- Li8Nb2O9 in P-1, Nb on Li's site, site 2i at 0.29 0.63 0.05: r2SCAN with HSE06 band edges (remark: further charges may be stable) (+/2+) double donor level above the valence band 4.09 eV, (+/2+) double donor level below the conduction band 0.84 eV, (0/+) donor level above the valence band 4.12 eV, (0/+) donor level below the conduction band 0.82 eV, (-/0) acceptor level above the valence band 4.71 eV, (-/0) acceptor level below the conduction band 0.23 eV
- hexagonal WN(101̄2)/tetragonal ZrO₂(001): r2SCAN+rVV10 interface dipole Δ 0.50 eV
- barium tungstate in P2₁/c, hole-type charge carriers: r2SCAN+SOC (remark: The holes are so heavy that they may hop rather than move in bands, which the calculation assumes) peak τ-scaled power factor σS²/τ at 600 K 4.4 ×10¹⁰ W/(m K² s), peak τ-scaled power factor σS²/τ at 900 K 4.5 ×10¹⁰ W/(m K² s)
- Pd₄FeW in P4/mmm: r2SCAN+SOC magnetocrystalline anisotropy constant 0.67 MJ/m³, magnetic anisotropy energy (MAE) 0.37 meV per magnetic atom
- C₂₆H₃₀Co₂N₁₆O₆ in P1̄: r2SCAN+rVV10 mean Bader basin volume V_Bader of Co 9.2 Å^3, mean Bader basin volume V_Bader of C 9.5 Å^3, mean Bader basin volume V_Bader of O 16.2 Å^3, mean Bader basin volume V_Bader of N 13.4 Å^3, mean Bader basin volume V_Bader of H 6.0 Å^3
- Al₃Cr in I4/mmm: r2SCAN+SOC magnetocrystalline anisotropy constant -0.14 MJ/m³, magnetic anisotropy energy (MAE) -0.052 meV per magnetic atom
- Pt3Ge2 in Pnma: r2SCAN Re(ε) at 633 nm -1.3
- orthorhombic LaCrO₃(110)/tetragonal La₂Pd₂O₅(110): r2SCAN+rVV10 W_sep 1.71 J/m², closest atomic contact across the interface 2.35 angstrom, interface dipole Δ 0.65 eV